formula	symmetry	system	theory	remark	result
Rb2PtAs2	Cmcm, #63	-	PET-OMat-S (machine-learned potential)	-	volume 32.6 Å^3/atom
MgZn5O6	Pm, #6	Cu-on-Zn substitution (CuZn) (site 3 of 5), 1 in every 10 substituted	HSE06	doubtful	computed largest gap near E_F 2.485 eV
MnFe4Ni5(110) slab	P4/m, #83	film 11.7 angstroms in thickness	PBEsol	-	computed bandgap energy 0.00 eV
Ir2CoNiAl4	P4/mmm, #123	Fe-on-Ni substitution (FeNi), 1 in every 4 substituted	HSE06	-	energy of substitution 1.42 eV
Hf3Zr6N(010) slab	Cmc21, #36	film 8.4 angstroms in thickness	LDA	-	workfunction 3.74 eV
SrSn3	R-3m	Zr substituting for Sr (site 1 of 2), 1 in 8	r2SCAN	doubtful: the cells may differ in a second way, such as a distortion that only some of them made, so their differences needn't come from the stated change	DOS within ~0.4 eV of E_F 0.449 states/eV per atom
Ti4Nb2Mo	P-1, #2	-	HLE17	-	DOS within ~0.2 eV of E_F 1.476 states/eV per atom
BaSrCrO4(100) slab	P21/m, #11	film 11.1 angstroms in thickness	PBEsol	-	surface energy σ 0.66 J m⁻²
MgNi2P2	I4/mmm, #139	Al-on-Ni substitution (AlNi), 1 in every 10 substituted	LDA	doubtful: it includes the strain energy of another functional's geometry	energy of substitution 1.49 eV
Sc2S	P63mc, #186	neutral Sc monovacancy (VSc) (site 2 of 2), scandium-rich, 24 atoms/cell	HSE06	doubtful: it includes the strain energy of another functional's geometry	formation energy E_f 2.06 eV
ScPdAuCu	I-4m2, #119	Ni-on-Pd substitution (NiPd), 1 in every 8 substituted	optPBE-vdW	-	DOS within ~0.4 eV of E_F 0.395 states/eV per atom
Hf2CrN3(001) slab	I4/mmm, #139	film 6.6 angstroms in thickness	r²SCAN+rVV10	doubtful: it includes the strain energy of another functional's geometry	surface energy σ 1.49 J m⁻²